| Compound | Symmetry | Case | Theory | Result |
|---|---|---|---|---|
| Ca3Mg6Sb2PAs3 | P31m | - | HLE17 | conduction-band effective mass 0.44 m0 |
| AgZnVO4 | - | (100) surface slab, approx. thickness 8 Å, S instead of the outermost O | DFT-PBEsol | valence band maximum below the vacuum level 6.4 eV |